At the N12 level, Pd5Ti3 (P4/mmm) (+3% biaxial strain in the (001) plane) shows a density of states within about 0.2 eV of the Fermi energy of 0.717 states/eV per atom, an E(ε) − E(0) of 19.55 meV atom⁻¹ and an avg. in-plane stress (+ = tension) of 7.099 GPa.
According to PBEsol, BeZnS2 (P-4m2) has a mh* (harmonic average over directions) of 0.433 m₀, a modulus of rigidity (Hill average) of 46.60 GPa, a VRH-averaged elastic modulus E of 118.9 GPa, an elastic stiffness constant C11 of 157.6 GPa and an elastic stiffness constant C12 of 36.38 GPa.